First-principles data

1. the gas-phase reaction BCl2(OiPr) → BCl2(OH) + propene: transition-state theory on r2SCAN-D4//PBE0-D3(BJ) (remark: not checked against measurements) common logarithm of the unimolecular rate coefficient in the high-pressure limit (s⁻¹), 200 °C -9.2, common logarithm of the unimolecular rate coefficient in the high-pressure limit (s⁻¹), 300 °C -5.1, common logarithm of the unimolecular rate coefficient in the high-pressure limit (s⁻¹), 400 °C -2.3
2. the gas-phase reaction SbH2Et → SbH3 + C2H4: transition-state theory on PBE0-D3(BJ) (remark: not checked against measurements) common logarithm of the unimolecular rate coefficient in the high-pressure limit (s⁻¹), 200 °C -12.9, common logarithm of the unimolecular rate coefficient in the high-pressure limit (s⁻¹), 300 °C -8.2, common logarithm of the unimolecular rate coefficient in the high-pressure limit (s⁻¹), 400 °C -5.0
3. the gas-phase reaction SnMe3(OMe) → SnHMe3 + HCHO: transition-state theory on CCSD(T)//PBE0-D3(BJ) (remark: not checked against measurements) common logarithm of the unimolecular rate coefficient in the high-pressure limit (s⁻¹), 200 °C -11.9, common logarithm of the unimolecular rate coefficient in the high-pressure limit (s⁻¹), 300 °C -7.5, common logarithm of the unimolecular rate coefficient in the high-pressure limit (s⁻¹), 400 °C -4.5
4. gas-phase reaction Pb(NMe2)4 → PbH(NMe2)3 + MeN=CH2: transition-state theory on PBE0-D3(BJ) (remark: not checked against measurements) common logarithm of the unimolecular rate coefficient in the high-pressure limit (s⁻¹), 200 °C 1.3, common logarithm of the unimolecular rate coefficient in the high-pressure limit (s⁻¹), 300 °C 3.7, common logarithm of the unimolecular rate coefficient in the high-pressure limit (s⁻¹), 400 °C 5.4
5. gas-phase reaction Mo(OiPr)4 → MoH(OiPr)3 + Me2CO: transition-state theory on ωB97M-V//PBE0-D3(BJ) (remark: not checked against measurements; a ground state's spin is unsure) common logarithm of the unimolecular rate coefficient in the high-pressure limit (s⁻¹), 200 °C 0.1, common logarithm of the unimolecular rate coefficient in the high-pressure limit (s⁻¹), 300 °C 2.4, common logarithm of the unimolecular rate coefficient in the high-pressure limit (s⁻¹), 400 °C 4.1
6. gas-phase reaction SiH3(iBu) → SiH4 + Me2C=CH2: transition-state theory on r2SCAN-D4//PBE0-D3(BJ) (remark: not checked against measurements) common logarithm of the unimolecular rate coefficient in the high-pressure limit (s⁻¹), 200 °C -18.1, common logarithm of the unimolecular rate coefficient in the high-pressure limit (s⁻¹), 300 °C -12.8, common logarithm of the unimolecular rate coefficient in the high-pressure limit (s⁻¹), 400 °C -9.0
7. gas-phase reaction Cd(NEt2)2 → CdH(NEt2) + EtN=CHMe: transition-state theory on CCSD(T)//PBE0-D3(BJ) (remark: not checked against measurements) common logarithm of the unimolecular rate coefficient in the high-pressure limit (s⁻¹), 200 °C -6.6, common logarithm of the unimolecular rate coefficient in the high-pressure limit (s⁻¹), 300 °C -3.1, common logarithm of the unimolecular rate coefficient in the high-pressure limit (s⁻¹), 400 °C -0.7
8. the gas-phase reaction Bi(OtBu)3 → Bi(OH)(OtBu)2 + Me2C=CH2: transition-state theory on ωB97M-V//PBE0-D3(BJ) (remark: not checked against measurements) common logarithm of the unimolecular rate coefficient in the high-pressure limit (s⁻¹), 200 °C -12.2, common logarithm of the unimolecular rate coefficient in the high-pressure limit (s⁻¹), 300 °C -7.6, common logarithm of the unimolecular rate coefficient in the high-pressure limit (s⁻¹), 400 °C -4.4
9. gas-phase reaction SbH2(iBu) → SbH + isobutane: transition-state theory on ωB97M-V//PBE0-D3(BJ) (remark: not checked against measurements; the products need a change of spin) common logarithm of the unimolecular rate coefficient in the high-pressure limit (s⁻¹), 200 °C -6.7, common logarithm of the unimolecular rate coefficient in the high-pressure limit (s⁻¹), 300 °C -3.2, common logarithm of the unimolecular rate coefficient in the high-pressure limit (s⁻¹), 400 °C -0.8
10. gas-phase reaction TaF4(NiPr2) → TaF4(NHiPr) + propene: transition-state theory on r2SCAN-D4//PBE0-D3(BJ) (remark: not checked against measurements) common logarithm of the unimolecular rate coefficient in the high-pressure limit (s⁻¹), 200 °C -11.1, common logarithm of the unimolecular rate coefficient in the high-pressure limit (s⁻¹), 300 °C -6.7, common logarithm of the unimolecular rate coefficient in the high-pressure limit (s⁻¹), 400 °C -3.6
11. the gas-phase reaction SnH3(SiH3) → SnH2 + SiH4: transition-state theory on PBE0-D3(BJ) (remark: not checked against measurements) common logarithm of the unimolecular rate coefficient in the high-pressure limit (s⁻¹), 200 °C -1.9, common logarithm of the unimolecular rate coefficient in the high-pressure limit (s⁻¹), 300 °C 0.8, common logarithm of the unimolecular rate coefficient in the high-pressure limit (s⁻¹), 400 °C 2.6
12. the gas-phase reaction Mg(NHMe)2 → MgH(NHMe) + HN=CH2: transition-state theory on r2SCAN-D4//PBE0-D3(BJ) (remark: not checked against measurements; the saddle lies below the separated products) common logarithm of the unimolecular rate coefficient in the high-pressure limit (s⁻¹), 200 °C -0.4, common logarithm of the unimolecular rate coefficient in the high-pressure limit (s⁻¹), 300 °C 2.0, common logarithm of the unimolecular rate coefficient in the high-pressure limit (s⁻¹), 400 °C 3.7